Crystal	Symmetry	Case	Method	Result
La₄Sn₂As	I4̄2d	119Sn Mössbauer spectroscopy	r2SCAN	Sn Mössbauer shift δ (w.r.t. CaSnO₃ or SnO₂) 1.91 mm/s; ΔEQ(Sn) -0.40 mm/s; electric field gradient Vzz at Sn 4.38 ×10²¹ V/m²; η of the EFG at Sn 0.83
C8H7KS2	P21/c	-	r²SCAN+rVV10	nearest-neighbour C–H distance 1.08 Å; C–C nearest-neighbor distance 1.38 Å; nearest-neighbour C–S distance 1.69 Å; nearest-neighbour K–C distance 3.03 Å